First-principles data

La2PuS5 (Pnma) by r2SCAN => shortest Pu–S bond length 2.70 Å, shortest La–S bond length 2.97 Å
MgCu14Si (Amm2) by r2SCAN => Cu–Cu nearest-neighbor distance 2.50 Å, shortest Cu–Si bond length 2.50 Å, shortest Mg–Cu bond length 2.54 Å
BaIn₃Sn (Cmcm) by r2SCAN => shortest In–Sn bond length 2.85 Å, In–In nearest-neighbor distance 2.96 Å, shortest Ba–In bond length 3.84 Å
SrCoRhP2 (I-4m2) by r2SCAN => shortest Co–P bond length 2.28 Å, shortest Rh–P bond length 2.28 Å, shortest Sr–P bond length 3.26 Å
FeCoRh (I4mm) by r2SCAN => shortest Fe–Co bond length 2.45 Å, shortest Fe–Rh bond length 2.56 Å
YScPt2Sb2 (Pm) by r2SCAN => shortest Sc–Pt bond length 2.71 Å, shortest Pt–Sb bond length 2.72 Å, shortest Y–Pt bond length 2.81 Å
AlTi₂O₅ (Cmcm) by r²SCAN+U => shortest Al–O bond length 1.83 Å, shortest Ti–O bond length 1.89 Å
TlPt₂S₃ (R-3m) by r²SCAN+rVV10 => shortest Pt–S bond length 2.35 Å, shortest Tl–Pt bond length 3.05 Å